First-principles data

We ran HSE06+D3 on Bi2OSe2 (R-3m) and found that its theoretical bandgap is 0.40 eV.
We ran r2SCAN+rVV10 on Ba2Cu2HfSe5 (C2/m) and found that its modulus of elasticity in shear is 29 GPa and its Young's modulus is 73 GPa.
When Hf2O9Sr2Y2 (P-3c1) is calculated with hybrid DFT (HSE06), the net magnetic moment μ is 0.00 μB per atom.
When a neutral tellurium monovacancy in Pb2Rb2Te3 (C2/c) is calculated with r2SCAN+rVV10, the M_tot(with vacancy) − M_tot(pristine) is 0.00 Bohr magnetons.
When a (11-20) slab of Al2Fe4Rh (R-3m) is calculated with DFT (r2SCAN), the surface energy γ is 2.14 J/m2.
When WAl15Bi8As8 (C2) is calculated with r2SCAN+rVV10 (remark: the magnetic order is undecided), the largest local moment is 1.67 Bohr magnetons, the μ_0M_s is 0.04 T and the energy of the lowest non-ferromagnetic order relative to the ferromagnetic state is 0.0 meV per magnetic atom.
We ran hybrid DFT (HSE06) on BeHg2Te3 (Imm2) and found that its theoretical min. direct gap is 0.99 eV and its theoretical electronic band gap Eg with SOC included is 0.75 eV.
We ran r2SCAN+rVV10 on AgMg2GaSe4 (I-42m) and found that its formation energy is -0.98 eV per atom.
When Al3Y2Zn (Fmmm) is calculated with DFT (r2SCAN), the modulus of elasticity in shear is 62 GPa and the Young's modulus is 146 GPa.
When the (131) surface of HoNiSi2 (Cmcm) is calculated with DFT (r2SCAN) (remark: on (131), N next to Ho and Ni, H to Ni), the DFT-r2SCAN reaction barrier for NH3 dissociation from the adsorbed molecular precursor is 1.13 eV, the dissociative adsorption barrier of gas-phase NH3 (r2SCAN) is 0.05 eV and the r²SCAN transition state energy for dissociative chemisorption of NH3 is 0.046 eV.
We ran r2SCAN+rVV10 on AlTe8V4 (C2/m) and found that its calculated density is 6.31 g/cm^3, its decomposition energy (negative if stable) is 48 meV atom⁻¹, its cohesive energy is 3.86 eV per atom and its N(EF) is 0.34 per eV per atom.
When Zn7Pt(O2)8 (R-3) is calculated with r2SCANh, the formation energy is -0.72 eV per atom.
When PtIn17Se27 (R3) is calculated with r2SCAN+rVV10, the volume per atom is 26.0 Å^3/atom.
We ran DFT (r2SCAN) on a (102) slab of Ag16AlB15Se32 (I-4) and found that its surface energy γ is 0.27 J/m2.
We ran r2SCAN+rVV10 on Cd3S2Se (Fdd2) and found that its modulus of elasticity in shear is 16 GPa and its Young's modulus is 43 GPa.
We ran DFT (r2SCAN) on YAlC (Cmcm) and found that its calculated density is 4.32 g/cm^3, its decomposition energy (negative if stable) is 5 meV atom⁻¹, its cohesive energy is 5.62 eV per atom and its N(EF) is 0.12 per eV per atom.
We ran r2SCAN+rVV10 on In2S2Se2Sr (Cccm) and found that its formation energy is -1.24 eV per atom.
When the (001) surface of CsEr2Ag3Te5 (Cmcm) is calculated with r2SCAN+rVV10, the surface energy γ is 0.44 J/m2.
We ran DFT (r2SCAN) on a (01-12) slab of Ga5NSr6 (R-3c) and found that its surface energy γ is 0.74 J/m2.
We ran DFT (r2SCAN) on BV2 (I4/mcm) and found that its net magnetic moment μ is 0.00 μB per atom.
When NaCuTe (P4/nmm) is calculated with hybrid DFT (HSE06), the theoretical min. direct gap is 1.64 eV, the calculated density is 5.17 g/cm^3 and the decomposition energy (negative if stable) is 8 meV atom⁻¹.
We ran DFT (r2SCAN) on Mg2O8Ti3 (P6_3mc) and found that its r2SCAN high-frequency relative permittivity is 4.57.
When BaO6Ti4 (P4/mmm) is calculated with DFT (r2SCAN), the volume per atom is 12.0 Å^3/atom.
We ran hybrid DFT (HSE06) on Ba9Nb10O30 (P-1) and found that its theoretical bandgap is 0.00 eV.
When a (11-20) slab of scandium chromite (R-3) (on: cation) is calculated with DFT (r2SCAN), the ΔE_ads(NH3) at a metal/metalloid cation site is -1.67 eV.
When a (51-2) slab of Al2Pd13 (C2/m) is calculated with DFT (r2SCAN), the work function is 5.03 eV.
When Al7AsO44Te16 (P1) is calculated with r2SCANh, the volume per atom is 14.5 Å^3/atom.
We ran RPBE on a (121) slab of platinum(II) sulfide (P4_2/m) (remark: on (121), C next to Pt, O to S, at a higher saddle than the lowest, with the bond at 1.90 Å) and found that its RPBE energy of the CO2 dissociation transition state relative to the gas-phase molecule and clean surface is 1.66 eV.
When a (100) slab of AlOs (Pm-3m) is calculated with r2SCAN+rVV10, the surface energy γ is 3.22 J/m2.
We ran DFT (r2SCAN) on the (11-1) surface of La8Sc7IrO24 (P-1) and found that its surface energy γ is 1.38 J/m2.
We ran hybrid DFT (HSE06) on GeSc2Te (R-3m) and found that its theoretical bandgap is 0.00 eV.
We ran the study of a defect (r2SCAN+rVV10, against HSE06's band edges) on an interstitial silicon atom in monoclinic germanium phosphide and found that its energy of formation of the defect with the Fermi energy at the gap centre, in the growth limit that favours it is 2.13 eV and its interstitial E_f at EF = Eg/2 (elemental chemical potential) is 1.70 eV.